r2SCAN+rVV10 run on Ba2Si(001) surface (space group Pnma, #62) finished: VBM depth below vacuum = 2.07 eV
r2SCAN+rVV10 run on NaCu3Te2 (space group R-3m, #166) finished: atomic volume = 20.2 Å3/atom